## Cu3AsTe4 (I-42m), interstitial B
r2SCAN+rVV10 results
V(host + one B atom) − V(host): 5.5 Å^3
change in the cell's net magnetic moment due to a single boron interstitial: 0.00 Bohr magnetons

## triclinic Sc3Ga5O12 (No. 2)
r2SCAN results
mass density: 4.90 g/cm3
formation energy with respect to competing phases: 10 meV atom⁻¹
cohesive energy per atom: 5.76 eV atom⁻¹

## cubic Cd32SnTe31 (No. 215)
r2SCAN+rVV10 results
ΔHf: -0.47 eV atom⁻¹

## rhombohedral FeSn(BO3)2 (No. 148)
r2SCAN+U results
incompressibility: 162 GPa

## orthorhombic Cs2GeTe4 (No. 62)
r2SCAN+rVV10 results
ΔHf: -0.72 eV atom⁻¹

## monoclinic Sm2GaGe(10-1) slab (No. 11)
RPBE results
remark: on (10−1), next to Sm
RPBE dissociative adsorption energy of CO2 (adjacent fragments): -1.67 eV

## monoclinic BaSe2 (No. 15)
r2SCAN+rVV10 results
mass density: 4.96 g/cm3
formation energy with respect to competing phases: 11 meV atom⁻¹
cohesive energy per atom: 4.18 eV atom⁻¹
experimental value: density = 4.94 g/cm³ (ThC2 type, X-ray diffraction)

## HfTi3Ru4 (R-3m)
r2SCAN results
remark: 42% if the elements aren't told apart
largest {hkl} Wulff area fraction: 23.3 %